Computed values

formula & symmetry & system & theory & remark & result \\
\hline
K2BaSi4 & Ima2 & +1.5% biaxial strain in the (001) plane & DFT-PBE & - & E_strained − E_unstrained 1.368 meV per atom; mean in-plane stress σ_∥ (positive = tensile) 0.461 GPa \\
InGaN2 & P-4m2 & +1.5% uniaxial strain along [001] & SevenNet-l3i5 (machine-learned potential) & - & E_strained − E_unstrained 1.034 meV per atom; uniaxial stress (+ tensile, − compressive) 1.633 GPa \\
half-Heusler ZnNiSb & - & +0.5% uniaxial strain along [111] & PET-MAD-S 1.6 (machine-learned potential) & - & E_strained − E_unstrained 0.148 meV per atom; uniaxial stress (+ tensile, − compressive) 0.625 GPa \\
GeSi4C5 & I-4m2 & +2.4% biaxial strain in the (001) plane, other dimensions held & GFN1-xTB (tight binding) & - & E_strained − E_unstrained 17.77 meV per atom; mean in-plane stress σ_∥ (positive = tensile) 9.876 GPa \\
delafossite CuTaN2 & R-3m & +2.4% biaxial strain in the (0001) plane & DFT-PBEsol & - & E_strained − E_unstrained 15.54 meV per atom; mean in-plane stress σ_∥ (positive = tensile) 8.759 GPa \\
orthorhombic TiO2 (titanium dioxide) & Pnma & +2% biaxial strain in the (010) plane, other dimensions held & DFT-PBE & - & E_strained − E_unstrained 9.241 meV per atom; mean in-plane stress σ_∥ (positive = tensile) 4.608 GPa \\
monoclinic P4S5 (tetraphosphorus pentasulfide) & P21/m & +1.5% uniaxial strain along [001], other dimensions held & rev-vdW-DF2 & - & E_strained − E_unstrained 0.309 meV per atom; uniaxial stress (+ tensile, − compressive) 0.393 GPa \\
MgZnO2 & R-3m & -2% biaxial strain in the (0001) plane & rigid-ion Morse (force field) & - & E_strained − E_unstrained 9.063 meV per atom; mean in-plane stress σ_∥ (positive = tensile) -8.078 GPa \\
hexagonal MoCrN2 & P63/mmc & +2.4% biaxial strain in the (0001) plane & CHGNet 0.3.0 (machine-learned potential) & - & E_strained − E_unstrained 13.65 meV per atom; mean in-plane stress σ_∥ (positive = tensile) 8.063 GPa \\
MnO2 & P42nm & +2% biaxial strain in the (001) plane & PET-OMat-S+D3(BJ) (machine-learned potential) & - & E_strained − E_unstrained 8.159 meV per atom; mean in-plane stress σ_∥ (positive = tensile) 6.551 GPa \\
monoclinic ordered Sn0.5Ge2.5N4 & Pm & +5.4% shear strain between [001] and [010] & PET-OMAD-S (machine-learned potential) & - & E_strained − E_unstrained 6.593 meV per atom; τ 3.076 GPa \\
cubic ordered Sr0.25Ca0.75F2 & Pm-3m & +2% uniaxial strain along [111] & MACE-MPA-0 (machine-learned potential) & - & E_strained − E_unstrained 1.278 meV per atom; uniaxial stress (+ tensile, − compressive) 1.366 GPa \\
hcp silver & - & +2.4% biaxial strain in the (10-10) plane & DFT (LDA) & doubtful & E_strained − E_unstrained 8.541 meV per atom \\
tetragonal Cu2ZnSnS4 (CZTS) & I-42m & +1.6% uniaxial strain along [001] & revPBE+D3(BJ) & - & E_strained − E_unstrained 0.753 meV per atom; uniaxial stress (+ tensile, − compressive) 0.788 GPa \\
rhombohedral V3AlO6 & R3 & +2.4% uniaxial strain along [0001], other dimensions held & DFT-PBE & doubtful & E_strained − E_unstrained 5.394 meV per atom \\
tetragonal ordered Hf0.5Zr0.5SiO4 & I-4m2 & -4.5% biaxial strain in the (001) plane, other dimensions held & DFT-PBEsol & doubtful & E_strained − E_unstrained 81.41 meV per atom \\
orthorhombic ordered Sn0.5Ge0.5O2 & Cmmm & +0.75% uniaxial strain along [010] & DFT (r2SCAN) & - & E_strained − E_unstrained 0.702 meV per atom; uniaxial stress (+ tensile, − compressive) 3.249 GPa \\
CuZn2GaS4 & I-42m & +0.75% uniaxial strain along [001] & PET-OMat-S (machine-learned potential) & - & E_strained − E_unstrained 0.216 meV per atom; uniaxial stress (+ tensile, − compressive) 0.462 GPa \\
monoclinic ordered CoAuIn1.5Al1.5 & Pm & -1.2% biaxial strain in the (001) plane & DFT-PBE & - & E_strained − E_unstrained 2.627 meV per atom; mean in-plane stress σ_∥ (positive = tensile) -1.760 GPa \\
Pb2SSe & - & sheet, -1% uniaxial strain in its plane, at right angles to a shortest lattice vector & PET-OMat-S (machine-learned potential) & - & E_strained − E_unstrained 0.325 meV per atom; in-plane uniaxial stress (+ tensile, − compressive) -0.222 N/m \\
hexagonal VN (vanadium nitride) & P63/mmc & +1% biaxial strain in the (0001) plane, other dimensions held & PET-OMat-S (machine-learned potential) & - & E_strained − E_unstrained 3.879 meV per atom; mean in-plane stress σ_∥ (positive = tensile) 7.014 GPa \\
orthorhombic Ni2PtFe & Pmmm & -2.4% biaxial strain in the (001) plane & PET-OMat-S (machine-learned potential) & - & E_strained − E_unstrained 13.61 meV per atom; mean in-plane stress σ_∥ (positive = tensile) -5.173 GPa \\
cryolite-type sodium hexafluoroscandate & - & -1% biaxial strain in the (001) plane & DFT-PBEsol & - & E_strained − E_unstrained 1.128 meV per atom; mean in-plane stress σ_∥ (positive = tensile) -0.977 GPa \\
tetragonal Fe2LaP2 & I4/mmm & -0.8% biaxial strain in the (001) plane & MACE-MPA-0 (machine-learned potential) & - & E_strained − E_unstrained 1.395 meV per atom; mean in-plane stress σ_∥ (positive = tensile) -1.741 GPa \\
tetragonal NbRuSr2O6 & I4/m & -3% uniaxial strain along [110], other dimensions held & MACE-MPA-0 (machine-learned potential) & - & E_strained − E_unstrained 9.409 meV per atom; uniaxial stress (+ tensile, − compressive) -8.175 GPa \\
orthorhombic ordered Hf0.5Ti0.5Si & Pmc21 & +4.5% biaxial strain in the (001) plane & PET-OMat-S (machine-learned potential) & - & E_strained − E_unstrained 50.04 meV per atom; mean in-plane stress σ_∥ (positive = tensile) 10.68 GPa \\
hcp cobalt & P63/mmc & -0.8% biaxial strain in the (0001) plane & PET-OMat-S (machine-learned potential) & - & E_strained − E_unstrained 1.600 meV per atom; mean in-plane stress σ_∥ (positive = tensile) -2.955 GPa \\
trigonal Al2GaSrSi & P-3m1 & +1% uniaxial strain along [1-100] & PET-MAD-S 1.6 (machine-learned potential) & - & E_strained − E_unstrained 0.291 meV per atom; uniaxial stress (+ tensile, − compressive) 0.445 GPa \\
monoclinic SnGe2O6 & C2 & +1% biaxial strain in the (010) plane & DFT-PBEsol & - & E_strained − E_unstrained 0.453 meV per atom; mean in-plane stress σ_∥ (positive = tensile) 0.681 GPa \\
InGaPSb & R3m & -1.5% biaxial strain in the (0001) plane & MACE-MPA-0 (machine-learned potential) & - & E_strained − E_unstrained 4.695 meV per atom; mean in-plane stress σ_∥ (positive = tensile) -1.821 GPa \\
rhombohedral SnSi6C7 & R3m & +3% uniaxial strain along [1-100] & DFT-PBEsol & - & E_strained − E_unstrained 12.22 meV per atom; uniaxial stress (+ tensile, − compressive) 11.74 GPa \\
rhombohedral MoTa & R-3m & +4.5% biaxial strain in the (0001) plane & EAM (force field) & - & E_strained − E_unstrained 76.75 meV per atom; mean in-plane stress σ_∥ (positive = tensile) 15.80 GPa \\